Calculated properties

According to DFT-r2SCAN, the (001) surface of Hf4Bi3Te in Pmmn (remark: on (001), O next to Hf, H to Bi) has a barrier to splitting adsorbed H2O in r2SCAN of 1.90 eV, a barrier to splitting gaseous H2O in r2SCAN of 1.77 eV, an energy of H2O's fragments side by side in r2SCAN of 1.71 eV and a transition-state energy for splitting H2O in r2SCAN of 1.77 eV.
At the DFT-r2SCAN level, a (001)-oriented tetragonal HfCuGe2 surface in P4/nmm (remark: on the Hf side of (001), next to Hf) shows a barrier to splitting adsorbed H2O in r2SCAN of 0.59 eV, a transition-state energy for splitting H2O in r2SCAN of -0.333 eV and an energy of H2O's fragments side by side in r2SCAN of -2.33 eV.
At the DFT-r2SCAN level, the (10-10) surface of CaNd5In3 in P-62m (remark: on the CaNdIn side of (10−10), O next to Ca, H to Ca and In) shows a barrier to splitting adsorbed H2O in r2SCAN of 0.21 eV and a transition-state energy for splitting H2O in r2SCAN of -0.758 eV.
According to DFT-r2SCAN, the (110) surface of Ni2N in P4/mmm (remark: on (110), O next to Ni, H to N and Ni) has a barrier to splitting adsorbed H2O in r2SCAN of 0.75 eV, a barrier to splitting gaseous H2O in r2SCAN of 0.18 eV and a transition-state energy for splitting H2O in r2SCAN of 0.184 eV.
According to DFT-r2SCAN, a (121)-oriented tetragonal FeIr4 surface in I4/m (remark: on (121), O next to Fe, H to Ir) has a barrier to splitting adsorbed H2O in r2SCAN of 0.83 eV, a barrier to splitting gaseous H2O in r2SCAN of 0.25 eV, an energy of H2O's fragments side by side in r2SCAN of -0.22 eV and a transition-state energy for splitting H2O in r2SCAN of 0.247 eV.
According to DFT-r2SCAN, a (40-1)-oriented monoclinic Nb4Ru surface in C2/m (remark: on (40−1), O next to Nb, H to Nb and Ru) has a barrier to splitting adsorbed H2O in r2SCAN of 0.13 eV, an energy of H2O's fragments side by side in r2SCAN of -2.98 eV and a transition-state energy for splitting H2O in r2SCAN of -0.629 eV.
According to DFT-r2SCAN, a (10-10)-oriented NiAs-type ScTe surface (remark: on (10−10), next to Sc) has a barrier to splitting adsorbed H2O in r2SCAN of 0.81 eV, an energy of H2O's fragments side by side in r2SCAN of -2.00 eV and a transition-state energy for splitting H2O in r2SCAN of -0.112 eV.
According to DFT-r2SCAN, a (111)-oriented cubic ZrHg3 surface in Pm-3m (remark: on (111), O next to Zr, H to Hg and Zr) has a barrier to splitting adsorbed H2O in r2SCAN of 0.66 eV, a transition-state energy for splitting H2O in r2SCAN of -0.293 eV and an energy of H2O's fragments side by side in r2SCAN of -1.52 eV.